DFT results

RPBE//rev-vdW-DF2 gives the reaction N2H4* → 2 NH2* on Ru(0001) precovered with 1.9 (EtCp) per nm² (1.59 nm² cell) (remark: the reactant is unbound in this method, so this means little) an activation energy (E<sub>a</sub>) relative to the adsorbed reactant state of 0.30 eV.
r²SCAN+rVV10//rev-vdW-DF2 predicts that CH<sub>3</sub>NH(a) → CH<sub>3</sub>N(a) + H(a) on NiSi(111)-Ni/Si (remark: the same calculation in rev-vdW-DF2 missed its lab check) has an activation energy (E<sub>a</sub>) relative to the adsorbed reactant state of 0.79 eV.
rev-vdW-DF2 predicts that NH<sub>3</sub>(a) → NH<sub>2</sub>(a) + H(a) on the Mo(110) surface with a preadsorbed oxygen density of 10.7 atoms/nm² (1.12 nm² cell) (remark: this method missed its lab check on clean surfaces' barriers; the layer has a lower arrangement that the search missed; the barrier may be too high, as the path starts above the reactants' lowest state) has an activation energy (E<sub>a</sub>) relative to the adsorbed reactant state of 1.20 eV and a change in apparent activation energy relative to the clean surface, both measured from the gas phase of 0.18 eV.
optB88-vdW//rev-vdW-DF2 predicts that the elementary step Co(CH<sub>3</sub>C(O)CHC(CH<sub>2</sub>)O)(acac)_ad → Co(acac)_ad + CH<sub>3</sub>C(O)CHC(CH<sub>2</sub>)O_ad on the Co/Si-terminated (100) face of CoSi (acac: acetylacetonate) (remark: the same calculation in rev-vdW-DF2 missed its lab check; DFT didn't follow the whole path) has an activation energy (E<sub>a</sub>) relative to the adsorbed reactant state of 1.04 eV.
RPBE//rev-vdW-DF2 gives splitting of chemisorbed C<sub>2</sub>H<sub>5</sub> into adsorbed C<sub>2</sub>H<sub>4</sub> and a hydrogen adatom on Si-terminated NbSi<sub>2</sub>(10-12) (remark: the barrier may be too low, as DFT didn't follow the whole path) an activation energy (E<sub>a</sub>) relative to the adsorbed reactant state of 1.68 eV.
optB88-vdW//rev-vdW-DF2 gives the reaction Si2Cl6* → SiCl2SiCl3* + Cl* on Si-terminated PtSi(011) (axes b < a < c) (remark: the same calculation in rev-vdW-DF2 missed its lab check) an activation energy (E<sub>a</sub>) relative to the adsorbed reactant state of 0.46 eV and an energy of the activated complex relative to the reactant in the gas phase of -0.21 eV.
r²SCAN+rVV10//rev-vdW-DF2 predicts that the reaction CH<sub>2</sub>C(a) → CHC(a) + H(a) on Al-terminated γ-TiAl(110) (remark: the same calculation in rev-vdW-DF2 missed its lab check; the slab's lower magnetic state isn't used) has an activation energy (E<sub>a</sub>) relative to the adsorbed reactant state of 0.53 eV.
RPBE//rev-vdW-DF2 predicts that splitting of chemisorbed TaHI<sub>4</sub> into adsorbed TaI<sub>4</sub> and a hydrogen adatom on Al-terminated Al<sub>3</sub>Ta(110) has an activation energy (E<sub>a</sub>) relative to the adsorbed reactant state of 0.53 eV.
rev-vdW-DF2 predicts that splitting of chemisorbed Rh(CH<sub>2</sub>CHCH) into a rhodium adatom and adsorbed CH<sub>2</sub>CHCH on Rh(111) (remark: this method missed its lab check) has an activation energy (E<sub>a</sub>) relative to the adsorbed reactant state of 0.57 eV.
r²SCAN+rVV10//rev-vdW-DF2 predicts that the reaction HCl* → Cl* + H* on Mo/N-terminated β-Mo2N(001) (remark: the same calculation in rev-vdW-DF2 missed its lab check) has an activation energy (E<sub>a</sub>) relative to the adsorbed reactant state of 0.03 eV and an energy of the activated complex relative to the reactant in the gas phase of -0.50 eV.
RPBE//rev-vdW-DF2 predicts that CH<sub>3</sub>NH(a) → CH<sub>3</sub>N(a) + H(a) on CoAl(110)-Al/Co has an activation energy (E<sub>a</sub>) relative to the adsorbed reactant state of 0.54 eV.
rev-vdW-DF2 predicts that SiHN(CH<sub>3</sub>)<sub>2</sub>* → N(CH<sub>3</sub>)<sub>2</sub>* + SiH* on the Si-terminated C49-TiSi<sub>2</sub>(021) surface (a < c < b) (remark: this method missed its lab check) has an activation energy (E<sub>a</sub>) relative to the adsorbed reactant state of 0.21 eV.
rev-vdW-DF2 predicts that cyclo[CH(O)CHCHCHCH]* → CHCHCHCHCHO* on Co(0001) (remark: this method missed its lab check) has an activation energy (E<sub>a</sub>) relative to the adsorbed reactant state of 0.43 eV.
r²SCAN+rVV10//rev-vdW-DF2 gives splitting of chemisorbed CH<sub>3</sub>CH(CH<sub>3</sub>)NCCH<sub>3</sub> into adsorbed CH<sub>3</sub>C(CH<sub>3</sub>)NCCH<sub>3</sub> and a hydrogen adatom on Al-terminated θ-CuAl<sub>2</sub>(001) (remark: the same calculation in rev-vdW-DF2 missed its lab check) an activation energy (E<sub>a</sub>) relative to the adsorbed reactant state of 0.86 eV.
optB88-vdW//rev-vdW-DF2 gives the reaction SiC* → C* + Si* on Si-terminated NiSi2(111) (remark: the same calculation in rev-vdW-DF2 missed its lab check; the surface itself rearranges) an activation energy (E<sub>a</sub>) relative to the adsorbed reactant state of 0.91 eV.
r²SCAN+rVV10//rev-vdW-DF2 gives HN(CH<sub>3</sub>)<sub>2</sub>(ads) → N(CH<sub>3</sub>)<sub>2</sub>(ads) + H(ads) on Si-terminated RhSi(011) (MnP type, axes b < a < c) (remark: the same calculation in rev-vdW-DF2 missed its lab check) an activation energy (E<sub>a</sub>) relative to the adsorbed reactant state of 0.92 eV and an energy of the activated complex relative to the reactant in the gas phase of -0.87 eV.